Calculated properties

Crystal & Space group & Theory & Remark & Result \\
\hline
MgPd8 & I4/mmm & PBEsol & - & lowest Γ-point phonon frequency excluding acoustic modes (imaginary reported as negative) 126.8 1/cm \\
IrIn2 & I4/mcm & PET-OMat-S (machine-learned potential) & - & lowest Γ-point phonon frequency excluding acoustic modes (imaginary reported as negative) 66.64 1/cm \\
orthorhombic trimanganese silicide & Pmmn & PBEsol & doubtful & lowest Γ-point phonon frequency excluding acoustic modes (imaginary reported as negative) 102.5 1/cm \\
Li2BrI & I-42d & PBEsol & - & lowest Γ-point phonon frequency excluding acoustic modes (imaginary reported as negative) 48.33 1/cm; mean electronic dielectric constant ε$_{∞}$ 3.108; directionally averaged long-wavelength refractive index 1.763; extraordinary minus ordinary refractive index 0.003 \\